Simulation summary

We ran r²SCAN on a ZnSc2Se4(310) slab (Fd-3m, no. 227) and found that its E_surf is 0.6 J/m². We ran r²SCAN on a Zr2O(101) slab (Pbcn, no. 60) and found that its E_surf is 2.0 J/m². We ran r²SCAN on the (11-20) surface of Co2AlSi2 (P-3m1) (no spin) and found that its E_surf is 1.8 J/m². We ran r²SCAN on a PdBi3(110) slab (Im-3, no. 204) and found that its E_surf is 0.5 J/m². When the (321) surface of NdMg12 (I4/mmm) is calculated with r²SCAN, the E_surf is 0.9 J/m². When a Tl2ThSe3(101) slab (P21/m, no. 11) is calculated with r2SCAN+rVV10 (remark: perhaps lowered by a distortion), the E_surf is 0.3 J/m². When a Sc4AuGa3(21-1) slab (Pm, no. 6) is calculated with r2SCAN+rVV10, the E_surf is 1.4 J/m². When a NbVCo(001) slab (Amm2, no. 38) is calculated with r²SCAN, the E_surf is 2.8 J/m². We ran r²SCAN on a WPd3(001) slab (I4/mmm, no. 139) and found that its E_surf is 2.2 J/m². When a Zn16PbSi16Sb31(20-1) slab (C2, no. 5) is calculated with r²SCAN, the E_surf is 0.7 J/m². When the (110) surface of Sc2SbS (Pnma) is calculated with r2SCAN+rVV10, the E_surf is 1.1 J/m². When a perovskite-type EuRh3B(111) slab is calculated with r2SCAN+rVV10, the E_surf is 2.2 J/m².